First-principles data

According to DFT-r2SCAN, orthorhombic Ag$_{3}$Sb [Pmmn] has an electronic density of states N(E$_{F}$) with SO coupling of 0.20 per eV per atom.
At the DFT-r2SCAN level, orthorhombic InZn$_{2}$Ca$_{3}$ [Cmmm] (remark: metallic, and in good metals electrons carry most of the heat) shows a B/G ratio of 1.60, a longitudinal elastic wave velocity (v$_{l}$) of 4.15 km/s, a transverse sound velocity of 2.43 km/s, a v$_{m}$ of 2.69 km/s, a characteristic Debye temperature Θ of 271 K and an amorphous limit of the lattice thermal conductivity of 0.57 W/mK.
At the DFT-r2SCAN level, tetragonal Al$_{3}$ZnCu$_{12}$ [P4/mmm] shows a CIELAB lightness L* of 81, a color coordinate a* of 25, a CIELAB yellow-blue coordinate b* of 10 and a C* value in CIELAB color space of 27.
According to DFT-r2SCAN, NdRu2Si2 [I4/mmm] has a K$_{0}$ of 142 GPa.